Ag2MgSiO4 (I-42m) was studied in DFT (r2SCAN), where its wavenumber of the lowest-lying optical phonon at the Brillouin zone centre (negative if imaginary) equals 34.69 cm^-1.
Within PET-OMat-S (machine-learned potential), NbTi$_{5}$ (#65) is found to have a wavenumber of the lowest-lying optical phonon at the Brillouin zone centre (negative if imaginary) of -33.67 cm^-1.
W$_{2}$P$_{3}$ (#194) was studied in DFT (LDA), where its wavenumber of the lowest-lying optical phonon at the Brillouin zone centre (negative if imaginary) equals -27.20 cm^-1.
Within hybrid DFT (HSE06), scheelite-type CaMoO4 (I41/a) (-1.5% uniaxial strain along [110]) is found to have a wavenumber of the lowest-lying optical phonon at the Brillouin zone centre (negative if imaginary) of 112.2 cm^-1.
Sn3GeS2Se6 (P3m1) was studied in optPBE-vdW, where its wavenumber of the lowest-lying optical phonon at the Brillouin zone centre (negative if imaginary) equals 11.66 cm^-1.
Cu$_{5}$Ag (#123) (at 5 GPa) was studied in hybrid DFT (HSE06), where its wavenumber of the lowest-lying optical phonon at the Brillouin zone centre (negative if imaginary) equals 78.77 cm^-1.
TlK$_{2}$AsCl$_{6}$ (#146) was studied in MACE-MPA-0 (machine-learned potential), where its wavenumber of the lowest-lying optical phonon at the Brillouin zone centre (negative if imaginary) equals 31.29 cm^-1.
Within DFT (r2SCAN), CdZn2Te3 (P31m) is found to have a wavenumber of the lowest-lying optical phonon at the Brillouin zone centre (negative if imaginary) of 36.64 cm^-1, an average κ$_{L}$ at 300 K of 5.718 W/(m·K), a phonon thermal conductivity κ$_{ph}$ in the plane normal to c at 300 K of 5.694 W/(m·K), a c-axis component of the lattice thermal conductivity tensor at 300 K of 5.766 W/(m·K) and a lattice thermal conductivity (κ$_{xx}$ + κ$_{yy}$ + κ$_{zz}$)/3 at 300 K with one isotope per element of 5.839 W/(m·K).